[r²SCAN] SrI2 (Pbca): bulk modulus = 19 GPa
[r²SCAN+U] Ca₆MoO₈ (Fm3̄m): bulk modulus = 111 GPa
[r²SCAN] Mo₇W (R3̄m): bulk modulus = 278 GPa
[r²SCAN+U+rVV10] 2H delafossite CuO₂Y: bulk modulus = 129 GPa
[r²SCAN] Ag₃AsS₄ (P4̄3m): bulk modulus = 56 GPa
[r²SCAN] Hf₃N₈Zr₅ (R3̄m): bulk modulus = 268 GPa
[r²SCAN] GdIO₄Sb₂ (P4/mmm): bulk modulus = 76 GPa
[r²SCAN] MnSi₆V₂ (C222): bulk modulus = 182 GPa
[r²SCAN] As₄BeSn₂Zn (I4̄): bulk modulus = 65 GPa
[r²SCAN] Co₃Zr₇ (P6₃mc): bulk modulus = 116 GPa
[r²SCAN] Co₃Ni₅ (P2/m): bulk modulus = 220 GPa
[r²SCAN+U] CaMoO₁₂P₃Zr (R3c): bulk modulus = 125 GPa
[r²SCAN] AlMgPd (P6₃/mmc): bulk modulus = 103 GPa
[r²SCAN] Ag2CuSbS4 (I-42m): bulk modulus = 61 GPa
[r²SCAN] Ba6RhAu3 (P21/c): bulk modulus = 23 GPa
[r²SCAN+rVV10] Bi₂₄Sb₇Te₄₈Ti (Cm): bulk modulus = 25 GPa
[r²SCAN] Pt₅S₄ (P2₁/c): bulk modulus = 164 GPa
[r²SCAN] Au₅Mg (P6̄2m): bulk modulus = 134 GPa
[r²SCAN] F₆GaGd (R3̄): bulk modulus = 11 GPa
[r²SCAN+rVV10] Au₂La₅Ni (Pbam): bulk modulus = 52 GPa
[r²SCAN] Hf₅N₆Ti (C2/m): bulk modulus = 278 GPa
[r²SCAN+rVV10] GeScSe₃ (R3̄): bulk modulus = 32 GPa
[r²SCAN] CNTi₄ (Imma): bulk modulus = 159 GPa
[r²SCAN] LiB6 (Pm-3m): bulk modulus = 139 GPa